DFT results

1. niobium nickel germanide (NbNiGe) (I4/mmm): DFT-PBEsol density of states within about 0.4 eV of the Fermi energy 0.630 states/eV per atom